Calculated properties

Formula & Case & Functional & Remark & Result \\
\hline
aqueous oxidation of the Si-Si bond of Si(OSiH3)(SiH3)2-SiH3 (a cluster model of silicon under its native oxide) by peracetic acid & stepwise oxidative pathway, 1 M etchant, 3 added explicit waters & PBE0-D3(BJ)/SMD//B3LYP-D4 & this method missed its lab check & relative Gibbs energy of the pre-reactive complex (25 °C, separated reactants as zero) 23.7 kJ/mol; ΔG$_{IM}$ relative to the sum of the isolated reactants (adduct intermediate, T = 25 °C) 71.0 kJ/mol; second transition-state free energy at 25 °C for silicon–oxygen bond formation with hydrogen transfer and cleavage of the Si–Si and O–O bonds, referenced to infinitely separated reactants 88.6 kJ/mol; G(product complex) − G(separated reactants) at 25 °C -471.1 kJ/mol \\
clean Si(100)-p(2×2) surface with asymmetric dimers & intact adsorbed H2S, coverage 0.85 × 10¹⁴ cm⁻² & r2SCAN on r2SCAN+rVV10 geometries & at best metastable, as a reacted form is lower & vacuum-level shift upon adsorption (vs. the adsorbate-free surface) -0.47 eV \\